First-principles data

According to DFT-PBE, Be1 F4 Rb2 (P-3m1, No. 164) has a crystallographic density D_x of 3.17 g cm⁻³ and an energy of cohesion of 4.44 eV atom⁻¹.
At the DFT-PBE level, Ag1 F8 Pb1 (P21/c, No. 14) shows a crystallographic density D_x of 4.31 g cm⁻³, a formation energy ΔE_cp relative to the most competing phases of 21 meV per atom, an energy of cohesion of 2.78 eV atom⁻¹ and a Fermi-level density of states of 0.53 per eV per atom.
At the DFT-r2SCAN level, Al2 Pd2 Si1 (P-3m1, No. 164) shows a B_0 of 147 GPa.
At the r2SCAN+rVV10 level, ordered Hg0.5Cd0.5Te (Pmn21, No. 31) shows a shear modulus of 11.9 GPa and a Young modulus of 31.3 GPa.
At the r2SCAN+rVV10 level, In2 Pd1 Se4 (C2/m, No. 12) shows an average volume per atom of 25.9 Å^3/atom.
At the DFT-r2SCAN level, Ga3 Ge1 Ni1 Y1 (I4mm, No. 107) shows a formation energy of -0.53 eV atom⁻¹.
According to r2SCAN+U, Ca3 Mn2 O12 Si3 (I41/a, No. 88) has a maximum on-site magnetic moment of 3.38 μB, a magnetization of 0.00 T and an E(lowest non-FM order) − E(FM) of -2 meV per magnetic atom.
According to r2SCAN+D4, ClO2F (P212121) has a crystallographic density D_x of 2.32 g cm⁻³ and a formation energy ΔE_cp relative to the most competing phases of -7 meV per atom.
According to r2SCAN+D4, Br1 H2 I1 O2 (P-1, No. 2) has a ν of the most intense IR absorption of 3409 cm^-1, an integrated intensity of the strongest infrared band of 2618 km/mol per formula unit, a total integrated infrared absorption intensity per unit volume of 37.38 km/mol per Å³ and a highest Γ-point phonon frequency without LO–TO splitting of 3567 cm^-1.
According to DFT-r2SCAN, Ba1 Lu3 N5 Zr1 (R3m, No. 160) has a formation energy of -1.75 eV atom⁻¹.
According to r2SCAN+U, Cu1 Fe1 O6 Sr2 (Fm-3m, No. 225) has a computed band-gap energy of 0.00 eV.
According to r2SCAN+U, Cr1 F5 O1 Ta1 (P1, No. 1) has an average volume per atom of 15.9 Å^3/atom.
At the DFT-HSE06 level, As2 Ge2 Te1 (Cmc21, No. 36) shows a computed direct band gap of 1.06 eV.
At the r2SCAN+U level, Mn1 Ni1 O6 Rh2 (R3, No. 146) shows a shear modulus of 102 GPa and a Young modulus of 263 GPa.
At the DFT-r2SCAN level, LiTbO2 (R-3m) (remark: 4f levels left out) shows a computed band-gap energy of 4.90 eV.
At the DFT-r2SCAN level, F6 In1 La1 (C2, No. 5) shows a crystallographic density D_x of 5.91 g cm⁻³, a formation energy ΔE_cp relative to the most competing phases of 60 meV per atom and an energy of cohesion of 5.05 eV atom⁻¹.
As measured, Ag2S (P21/c) has a cohesive energy of 3.03 eV per atom (heats of formation). As measured, Ag2S (acanthite, P21/c) has a density of 7.2 g/cm³. At the r2SCAN+rVV10 level, Ag2S (Cmcm) shows a crystallographic density D_x of 7.09 g cm⁻³, a formation energy ΔE_cp relative to the most competing phases of -46 meV per atom and an energy of cohesion of 3.25 eV atom⁻¹.
According to r2SCAN+U, Co1 O6 V2 (C2/m, No. 12) has a computed band-gap energy of 2.34 eV.
At the DFT-HSE06 level, Na2 O12 Sr2 W3 (P1, No. 1) shows a magnetic moment of 0.00 Bohr magnetons per atom.
According to r2SCAN+rVV10, Cu1 Hf1 Na1 Se3 (Pnma, No. 62) has a magnetic moment of 0.00 Bohr magnetons per atom.
At the DFT-r2SCAN level, K1 Sb1 Sr1 (P-62m, No. 189) shows a crystallographic density D_x of 3.49 g cm⁻³, a formation energy ΔE_cp relative to the most competing phases of 77 meV per atom and an energy of cohesion of 2.65 eV atom⁻¹.
At the r2SCAN+rVV10 level, O5 Rb2 Ti2 (C2/m, No. 12) shows a crystallographic density D_x of 3.91 g cm⁻³ and an energy of cohesion of 5.81 eV atom⁻¹.
At the DFT-HSE06 level, Cl1 Re3 S2 Te2 (P-1, No. 2) shows a computed direct band gap of 1.59 eV.
According to DFT-r2SCAN, Gd1 Ir2 Si1 (Cmcm, No. 63) (remark: the magnetic order is undecided) has a maximum on-site magnetic moment of 7.04 μB, a magnetization of 0.00 T, an unsigned degree of spin polarisation at E_F of 0.0 % and an E(lowest non-FM order) − E(FM) of -3 meV per magnetic atom.